WSe4 in P4/mcc
functional: HSE06
mean atomic volume: 22.0 Å³ per atom

W$_{3}$Fe in No. 225
functional: PBEsol
remark: not the ground state
density of states within about 0.2 eV of the Fermi energy: 0.630 states/eV per atom
average electron speed at the Fermi level: 2.982 10⁵ m/s
spin polarisation near the Fermi level: 23.75 %
arithmetic mean of the Voigt and Reuss shear moduli: 117.8 GPa
E$_{Hill}$: 310.9 GPa
C11: 408.7 GPa